Simulation summary

crystal & case & method & remark & result \\
\hline
a-SiO2 with OH coverage of 4.1 nm⁻² & F atom (in CF2; bonded to C; one of 2 alike) of reacted CF2 (inserted into a surface Si-O bond), 0.69 nm⁻² coverage & r2SCAN ΔSCF on r2SCAN+rVV10 geometries & not checked against measurements; one small patch, and a learned potential made the glass; the surface is metastable, as it has a lower form; other products may be lower & F 1s binding energy minus that of F bonded to C in gaseous CF2 -3.18 eV; F 1s initial-state shift vs. C-bound F in CF2(g) -1.89 eV; final-state effect on the F 1s core-electron binding energy shift from F bonded to C in gaseous CF2 -1.29 eV \\
baddeleyite-type hafnia & Sn-F pair (Sn_{Hf}–F_{i}), charge -1, atom: F with 3 Hf at 2.13 to 2.66 Å and 7 O at 2.26 to 2.71 Å, part of the defect & PBEsol ΔSCF on r2SCAN geometries & such values missed their lab check, which had only other elements & F 1s BE shift referenced to the fluorine-on-oxygen defect with charge +1 -2.22 eV \\
(0001)-oriented α-Al2O3 with its surface hydroxylated to 15.3 bridging OH per nm² & F atom (bonded to Br; accepting 2 H bonds from O; one of 3 alike) of intact adsorbed BrF3, 0.73 nm⁻² coverage & HSE06 ΔSCF on r2SCAN+rVV10 geometries & not checked against measurements; less sure, as electrons probably drifted into a level that the hole pulls down & F 1s core-level shift relative to F bonded to Br in gas-phase BrF3 (heavy-atom neighbor at 1.83 Å) -2.69 eV \\